Simulation summary

r²SCAN run on ZrTiSi in P4/nmm finished: ρλ along the c-axis = 23.57 10⁻¹⁶ Ω m², total-energy difference E − E_P-62m = 26.44 meV/atom
r²SCAN run on SrZn2AlSi in No. 107 finished: ρλ along the c-axis = 37.52 10⁻¹⁶ Ω m²
PBEsol run on TiTaCu in No. 129, on the lattice of TiWCu finished: ρλ along the c-axis = 17.96 10⁻¹⁶ Ω m²
PBEsol run on Pt4SiP in No. 166 finished: ρλ along the c-axis = 8.018 10⁻¹⁶ Ω m²
PBEsol run on LaAg4 in I4/mmm finished: ρλ along the c-axis = 18.01 10⁻¹⁶ Ω m²
r²SCAN run on HfIrGe in No. 187 finished: ρλ along the c-axis = 6.932 10⁻¹⁶ Ω m²
PBEsol run on CoCuAl4 in R-3m, on the lattice of PtCuAl4 finished: ρλ along the c-axis = 11.82 10⁻¹⁶ Ω m²
r²SCAN run on Ta4GeSi in No. 97 finished: ρλ along the c-axis = 13.91 10⁻¹⁶ Ω m²
PBEsol run on HfZr2C2 in No. 166, on the lattice of HfTi2C2 finished: ρλ along the c-axis = 22.62 10⁻¹⁶ Ω m²
r²SCAN run on Ca2Rh in No. 140 finished: ρλ along the c-axis = 12.32 10⁻¹⁶ Ω m²
r²SCAN run on V2Ir3Si in No. 123 finished: ρλ along the c-axis = 16.00 10⁻¹⁶ Ω m²
r²SCAN run on NbPtSi in No. 186 finished: ρλ along the c-axis = 18.16 10⁻¹⁶ Ω m²
r²SCAN run on Pt2Zn2Ge in No. 164 finished: ρλ along the c-axis = 15.43 10⁻¹⁶ Ω m²
PBEsol run on B3N2As in No. 156, at 6 GPa finished: ρλ along the c-axis = 23.40 10⁻¹⁶ Ω m²
r²SCAN run on SrYRu2Ge2 in No. 99, on the lattice of SrCaRu2Ge2 finished: ρλ along the c-axis = 29.55 10⁻¹⁶ Ω m²
r²SCAN run on SrGaSn3 in No. 107 finished: ρλ along the c-axis = 91.58 10⁻¹⁶ Ω m²
r²SCAN run on ScAu5 in P4/mmm finished: ρλ along the c-axis = 13.81 10⁻¹⁶ Ω m²
PBEsol run on BaNiGe in No. 129 (remark: doubtful: two programs disagree under PBEsol) finished: ρλ along the c-axis = 58.98 10⁻¹⁶ Ω m²
r²SCAN run on KNi2Se2 in No. 139, at 4 GPa finished: ρλ along the c-axis = 28.67 10⁻¹⁶ Ω m²
r²SCAN run on LaAu2Cd2 in No. 139, on the lattice of LaAu2Ag2 finished: ρλ along the c-axis = 15.23 10⁻¹⁶ Ω m²
r²SCAN run on Sr2PdZnN in No. 123 finished: ρλ along the c-axis = 14.56 10⁻¹⁶ Ω m²
PBEsol run on PdCu5 in P-62m, on the lattice of PdZn5 finished: ρλ along the c-axis = 9.532 10⁻¹⁶ Ω m²
r²SCAN run on Mg2WRh3 in No. 123 finished: ρλ along the c-axis = 9.384 10⁻¹⁶ Ω m²
r²SCAN run on HfNi2Si2 in No. 139, -2% uniaxial strain along [001] finished: ρλ along the c-axis = 7.171 10⁻¹⁶ Ω m², E_strained − E_unstrained = 2.767 meV/atom, uniaxial normal stress (compression negative) = -3.500 GPa
PBEsol run on Mo2RuAg in No. 99 finished: ρλ along the c-axis = 16.68 10⁻¹⁶ Ω m²
r²SCAN run on ZrPS in P4/nmm finished: ρλ along the c-axis = 78.30 10⁻¹⁶ Ω m²
r²SCAN run on Sr4ZnIn in No. 123 finished: ρλ along the c-axis = 23.23 10⁻¹⁶ Ω m²
PBEsol run on SrMgIn3 in I-4m2 finished: ρλ along the c-axis = 40.62 10⁻¹⁶ Ω m²
PBEsol run on MgZnGa in No. 194 finished: ρλ along the c-axis = 6.660 10⁻¹⁶ Ω m²
r²SCAN run on La2RhAuC in P4/mmm finished: ρλ along the c-axis = 15.53 10⁻¹⁶ Ω m²
PBEsol run on BaCuGa in No. 129 finished: ρλ along the c-axis = 63.49 10⁻¹⁶ Ω m²
PBEsol run on TiBC in No. 194, on the lattice of ScBC finished: ρλ along the c-axis = 5.429 10⁻¹⁶ Ω m²